Simulation summary

Crystal  Symmetry  Case  Functional  Remark  Result
a Si vacancy near the interface of Al2O3 on 4H-SiC(0001)  -  4.0 Å into the 4H-SiC from interface 2, the C face, (000-1), of 4H-SiC against Al2O3, at a site bonded to 4 C  r2SCAN meta-GGA  one site in one model; a metastable level in HSE06; the defect moves or rebonds away from this site; includes a wider rearrangement of the stack; involves a charge that breaks a bond of the interface's own; a broken-symmetry spin state; the same calculation in HSE06 missed its lab check  thermodynamic transition level ε(0/-1) relative to the 4H-SiC valence band maximum 1.55 eV
bare monoclinic ZrO$_{2}$(001) substrate  -  ordered monolayer of the carboxylic acid C19H38O2 (R-COOH → RCOO* + H*, R = octadecyl, H* on a surface anion)  optB88-vdW on rev-vdW-DF2 geometries  not checked against measurements; the surface may rebuild to a lower form; a small difference, which magnifies errors; at one density or more, includes a rearrangement of the surface  energy change per molecule added on taking the packing density from 2.48 to 3.73 per nm² (negative if energy is released) -4.5 eV
aniline adsorbed on bare anatase TiO2(001)  -  not dissociated, surface concentration 0.78E14 cm-2  RPBE-D3//r²SCAN+rVV10  the real surface's reconstruction is left out; the surface is metastable, as it has a lower form; a bond of the surface opens  E$_{ads}$ (negative for stable adsorption) -1.76 eV
TS-2 of aqueous HF$_{2}$⁻ attack cleaving the Si–Si bond in Si(OH)$_{3}$-Si(SiH$_{3}$)$_{3}$, a silicon cluster model  -  3 further explicit waters, etchant at 1 mol/L, associative path; at this point: Si-Si breaks  B3LYP-D4/C-PCM  -  Si–Si(leaving group) distance 3.102 Å; imaginary frequency magnitude 46 cm⁻¹
reaction MoCl$_{5}$(g) + 5/2 CH$_{3}$OH(g) → Mo(s) + 5/2 HCHO(g) + 5 HCl(g)  -  -  r²SCAN+rVV10//rev-vdW-DF2  this method missed its lab check, putting depositions too far uphill  E$_{elec}$(products) − E$_{elec}$(reactants) 4.10 eV; ΔG at 200 °C with each gas at 1 bar 0.95 eV; ΔG at 300 °C with each gas at 1 bar 0.43 eV; ΔG at 400 °C with each gas at 1 bar -0.08 eV
surface reaction between adsorbed Ir(acac)3 and O yielding Ir(acac)2* and CH$_{3}$C(O)$_{2}$CHC(CH$_{3}$)O* at Ir(100)  -  acac: acetylacetonate  RPBE//rev-vdW-DF2  this method puts whole depositions too far uphill  surface reaction energy ΔE, each adsorbate in its own cell -0.83 eV
non-crystalline In-Zn oxide of metal composition In:Zn = 2:1  -  In atom (bonded to 6 O; 2.67 Å from the defect) at interstitial H (charge +1; as a hydroxyl; nearest metals Zn at 2.4 Å, In at 2.6 Å, In at 2.7 Å, In at 2.7 Å and Zn at 3.0 Å)  r2SCAN meta-GGA  such values missed their lab check, which had only other elements; a learned potential made the glass; includes a lasting rearrangement of the glass  ¹¹⁵In C_Q -130 MHz; asymmetry parameter of the nuclear quadrupole interaction 0.63
Al(C$_{2}$H$_{5}$)$_{2}$F surface species on a NiAl(100) slab with aluminum termination  -  -  RPBE//rev-vdW-DF2  the same calculation in rev-vdW-DF2 missed its lab check; some starts fell apart, so it may be short-lived  adsorption energy (negative values indicate binding) -1.09 eV; formation energy taking Al(s), CH$_{4}$(g), HF(g) and H$_{2}$(g) as the reference states 0.85 eV
non-crystalline HfO$_{2}$ carrying 6.7 OH per nm² of surface  -  Ti atom (in C9H21O3Ti; bonded to 3 O, and to 2 O of the surface) of the adsorbed product of the step O-H* + Ti(OiPr)4 → O-Ti(OiPr)3* + iPrOH, surface concentration Γ = 0.84 nm⁻²  r²SCAN+rVV10  one small patch, and a learned potential made the glass; the product may have lower forms  shortest Ti-O bond distance 1.82 Å; distance from Ti to its farthest bonded O neighbor 2.06 Å; minimum Ti–O bond distance to the substrate 1.75 Å; Ti-O bond length to surface (max) 2.10 Å; height relative to the topmost heavy atom of the surface before adsorption 0.1 Å
lone cadmium atom on a free-standing one-layer GaS membrane with one missing S atom in the top face  -  -  RPBE on r²SCAN+rVV10 geometries  the same calculation in r2SCAN+rVV10 missed its lab check; a lower state that displaces an atom of the sheet isn't counted  E$_{b}$ at the lowest-energy site, relative to the free atom (positive = bound) -0.10 eV; most favourable site energy, adatom on the perfect sheet taken as zero -0.04 eV
hydroxylated rutile SnO$_{2}$(110) slab, 4.7 terminal OH and 4.7 μ-OH per nm²  -  surface O atom (bonded to 2 Sn, and to In of the adsorbate; 0.7 Å below the adsorbate-free surface's top heavy atom) beside the adsorbed product of the step O-H* + InMe3 → O-InMe2* + CH4, surface concentration Γ = 0.78 nm⁻²  r²SCAN ΔSCF on r²SCAN+rVV10 geometries  its lab check passed, but had no case like this; the product may have lower forms  E$_{B}$(O 1s) (adsorbate-free surface E$_{vac}$ = 0, calibrated to one experimental line) 535.82 eV; binding energy offset of the oxygen 1s photoemission peak from the substrate's own peak -0.18 eV; initial-state contribution to the O 1s core-level shift relative to the substrate peak -0.24 eV; core-hole screening contribution to the O 1s BE shift relative to the substrate signal 0.06 eV
CH3NC(CH2)N adsorbed on Al/Cu-terminated η2-CuAl(001) (axes b < c < a)  -  -  rev-vdW-DF2  -  closest C(ads)–Al(surf) contact 2.09 Å; closest N(ads)–Al(surf) contact 1.84 Å; closest N(ads)–Cu(surf) contact 2.01 Å; d_C–C of the adsorbed species 1.46 Å; maximum C–N bond distance in the adsorbate 1.46 Å
isolated Mg adatom at the A step of stepped Ti(0001) (square microfacet)  -  -  transition-state theory on PBEsol  the same calculation in r2SCAN+rVV10 missed its lab check on barriers; only a scale, as the barrier is under 3 kT  jump rate per path parallel to the step at its foot, 400 °C 2e+11 s⁻¹
gaseous Sb(vinyl)  -  name: vinylantimony  G0W0@ωB97X-D3(BJ)//ωB97X-D3(BJ)  not checked against measurements  BE of occupied level 13 (levels counted from the highest, degeneracies grouped) 19.4 eV; BE of occupied level 14 (levels counted from the highest, degeneracies grouped) 24.3 eV
non-crystalline In-Ga oxide of metal composition In:Ga = 1:2  -  Ga atom (neighbours O at 1.81, 1.95 and 1.96 Å; H at 1.51 Å; nearest metal Ga at 2.79 Å; 1.51 Å from the defect) at an O vacancy with one H 3.4 Å away (charge +1; as H on metal; the missing O was bonded to 1 In and 3 Ga; the metals nearest to the vacant site are Ga at 1.8 Å, Ga at 2.0 Å, Ga at 2.2 Å, In at 2.7 Å and Ga at 3.3 Å)  LAK on r²SCAN geometries  such values missed their lab check; a learned potential made the glass  ⁷¹Ga C_Q -45.9 MHz; asymmetry parameter of the nuclear quadrupole interaction 0.50
CH$_{4}$/CH$_{3}$-covered δ-Ni$_{2}$Si(100) (b < a < c, Ni-terminated, 7.6 CH$_{3}$/nm²)  -  1.05 nm² of surface per periodic cell  RPBE//rev-vdW-DF2  the same calculation in rev-vdW-DF2 missed its lab check on clean surfaces; the search may have missed a lower arrangement of the layer  adsorption energy (negative values indicate binding) 0.04 eV; E$_{ads}$ − E$_{ads}$(clean surface), positive if weaker -0.04 eV
O vacancy near the interfaces of ZrO$_{2}$ over SiO$_{2}$ on Si(001)  -  0.1 Å into the a-SiO$_{2}$ layer from interface 3, its second interface with ZrO$_{2}$, bonded to 3 Zr  HSE06 hybrid DFT  one site in one model; this method missed its lab check  isotropic hyperfine coupling constant A$_{iso}$ of the 91Zr nucleus with the most spin density, charge state +1 -328.6 MHz
ZnTe (F-43m) with Na on 6.25% of the Zn sites (1.1×10²¹ cm⁻³)  -  periodic array of neutral dopants, at the undoped r2SCAN+rVV10 lattice, no spin-orbit coupling  LAK on r²SCAN geometries  not checked against measurements  folding-corrected band slope dE/dk at the Fermi surface relative to the undoped band's 0.86; unfolded spectral weight at the Fermi level 80 %; Na band character at E$_{F}$ 0.3 %; fraction of the band on the replaced host atom prior to doping, at the Fermi surface 1.2 %
interfacial Co replacing Al in the CSL-matched interface of Al$_{3}$Sc(111) with a two-layer graphene stack  -  one solute in every 0.87 nm², 3:16 surface cells coincident, 30° twist, graphene lattice strained by 1.8% and 1.8%  r²SCAN+rVV10  not checked against measurements; an idealized interface, with no sites tried inside the graphene  segregation energy at the most stable site, relative to a substitutional site in bulk Al$_{3}$Sc (negative = favorable segregation) 0.38 eV
zinc-blende InP  F-43m  O on P's site next to interstitial H, charge +1, spin 1/2, about C3v symmetry, nucleus: In with 1 H at 2.42 Å and 3 P at 2.54 Å, 2.42 Å from the atom with the most spin  PBEsol on HSE06 geometries  this charge is never the stable one; the isotropic part lacks core polarization  ¹¹⁵In isotropic hyperfine constant 871 MHz; anisotropic ¹¹⁵In hyperfine interaction constant b (A∥ = a + 2b) 107 MHz
sapphire (Al$_{2}$O$_{3}$)  -  $\mathrm{Sc_{Al}}$ center, charge +1, spin 1/2, about C1 symmetry, nucleus: O with 3 Al at 1.86 to 2.01 Å, with the most spin  PBEsol on HSE06 geometries  -  isotropic ¹⁷O HFCC -23.6 MHz; anisotropic part b of the ¹⁷O hyperfine interaction (A∥ = a$_{iso}$ + 2b) -65.7 MHz; ¹⁷O C$_{Q}$ -6.44 MHz; spin-up minus spin-down electron count in the atom's Voronoi cell 0.420 electrons
gaseous In(MeCp)  -  name: (methylcyclopentadienyl)indium  G0W0@ωB97X-D3(BJ)//ωB97X-D3(BJ)  not checked against measurements  BE of occupied level 14 (levels counted from the highest, degeneracies grouped) 22.0 eV; BE of occupied level 15 (levels counted from the highest, degeneracies grouped) 23.5 eV; BE of occupied level 16 (levels counted from the highest, degeneracies grouped) 23.5 eV; BE of occupied level 17 (levels counted from the highest, degeneracies grouped) 23.8 eV; BE of occupied level 18 (levels counted from the highest, degeneracies grouped) 26.6 eV
fluorinated m-ZrO$_{2}$(-111) with 18.0 F/nm²  -  reaction Zr(OCH3)* + F* + Si(CH3)3(OCH3)(g) → Zr(OCH3)2* + SiF(CH3)3(g) at a top Zr atom (originally bonded to 6 F; already out on the surface, 6.4 Å from its lattice site), 1.33 nm² cell of a rebuilt version of the surface  RPBE//r²SCAN+rVV10  not checked against measurements; includes a rearrangement of the surface; the surface has many rebuilt forms, and lower ones may exist; the surface is metastable, as it has a lower form  reaction energy for uptake of the ligand -0.05 eV
NF$_{3}$ on the (101) surface of α-cristobalite SiO$_{2}$ carrying 4.9 F atoms per nm²  -  not dissociated, surface concentration 0.61E14 cm-2  r²SCAN+rVV10  -  surface deformation energy 0.00 eV; adsorbate distortion energy 0.00 eV; interaction energy between the distorted adsorbate and distorted surface -0.24 eV; E$_{ads}$,nl (nonlocal dispersion part of the adsorption energy) -0.15 eV; zero-point vibrational energy difference upon adsorption 0.02 eV; top harmonic vibrational wavenumber of the adsorbate 1051 cm⁻¹